crystal; space group; system; functional; remark; computed band gap [eV]
tetragonal ZrGeO4; P4/nbm; biaxially strained by +2% in the (001) plane, cell otherwise fixed; DSH; -; 6.30
Ti3Ni3GeSi2; Imm2; on the lattice of Ti3Pt3GeSi2; hybrid DFT (HSE06); -; 0.74
tetragonal Zr3Ga2; P4/mbm; -; hybrid DFT (HSE06); -; 0.00
monoclinic SiCl4; C2/c; -; HSE06+D3; doubtful: two programs disagree under rev-vdW-DF2; 7.21
Ru4Pt3; Imm2; -; GAM; -; 0.00
orthorhombic BaAg2SiSe2Te2; Fmm2; uniaxial strain ε = +1% along [001]; hybrid DFT (HSE06); -; 1.32
rhombohedral LuBiC3N6; R3; (0001) in-plane biaxial strain of -1%; DFT (r2SCAN); -; 3.09
tetragonal Hf4ZrN4; I4/m; biaxially strained by -1.5% in the (001) plane, cell otherwise fixed; r2SCAN+SOC; -; 0.00
monoclinic AlNi2Cu5; C2/m; external pressure of 20 GPa; OFR2; -; 0.00
δ-NbNi3; -; shear strain of +2.25% between the [010] and [100] directions; BEEF-vdW; -; 0.00
orthorhombic Ta6W5Nb; Immm; biaxially strained by -1.5% in the (001) plane, cell otherwise fixed; DFT-LDA; -; 0.00
trigonal LaNaSeSO8; P3m1; same cell size and shape as LaAgSeSO8; TPSSh; -; 5.16